Q: What does r2SCAN give for silicon replacing hafnium paired with an interstitial hydrogen atom in HfO₂ (Pca2₁) (charge -1, C1 symmetry, local vibrational mode: the 5th highest of 6, mainly a stretch of O-Si) (remark: its lab check passed, but had no case like this)?
A: The harm. freq. is 844 1/cm, the harmonic frequency with the defect's ²⁸Si replaced by ³⁰Si is 837 1/cm and the harmonic LVM frequency with one ¹⁶O located 1.66 Å from the defect Si replaced by ¹⁸O is 814 1/cm.